Calculated properties

the reaction AlHBr* → AlH* + Br* on Mo(110) | harmonic transition-state theory on RPBE//rev-vdW-DF2 (remark: no saddle, as the path falls straight to the products) | log10 of the backward rate constant in s⁻¹ (300 °C, per site at unit coverages) 9.4
H2* → 2 H* on EtCp-precovered Ru(0001) (1.3 EtCp/nm²), periodic surface cell of 1.59 square nanometres | harmonic transition-state theory on rev-vdW-DF2 (remark: this method missed its lab check on clean surfaces' barriers) | log10 of the backward rate constant in s⁻¹ (300 °C, per site at unit coverages) 8.2 | log10 of the reaction probability per collision from the gas (300 °C, if the layer doesn't block it) 0.0
surface decomposition of SiFI3* to SiFI2* + I* on the Si termination of tetragonal-phase MoSi2(112) | harmonic transition-state theory on optB88-vdW//rev-vdW-DF2 (remark: the same calculation in rev-vdW-DF2 missed its lab check on barriers) | log10 of the backward rate constant in s⁻¹ (300 °C, per site at unit coverages) 9.3 | log10 of the reaction probability per collision from the gas (300 °C) 0.0
*Ti(CH3)Cl2 → *TiCl2 + *CH3 on the Si-terminated (111) facet of C54-TiSi2 | harmonic transition-state theory on optB88-vdW//rev-vdW-DF2 (remark: the same calculation in rev-vdW-DF2 missed its lab check on barriers) | log10 of the backward rate constant in s⁻¹ (300 °C, per site at unit coverages) 8.3
the reaction N2* → 2 N* on Rh(111) precovered with 9.9 O per nm², 1.01 nm² cell | harmonic transition-state theory on rev-vdW-DF2 (remark: this method missed its lab check on clean surfaces' barriers; the layer rearranges into a higher form than its reference, and a lower one may exist; the barrier may be too high, as the path starts above the reactants' lowest state; the search may have missed a lower arrangement of the layer) | log10 of the backward rate constant in s⁻¹ (300 °C, per site at unit coverages) 1.6
surface reaction MoOBr4(ads) → MoBr4(ads) + O(ads) on the Mo/N-terminated (001) plane of β-Mo2N | harmonic transition-state theory on r2SCAN+rVV10//rev-vdW-DF2 (remark: the same calculation in rev-vdW-DF2 missed its lab check on barriers; may include the slab's own magnetism; the path may rise further; a much lower path may exist; only an estimate, as no saddle converged; further bonds break past the saddle) | log10 of the backward rate constant in s⁻¹ (300 °C, per site at unit coverages) -7.0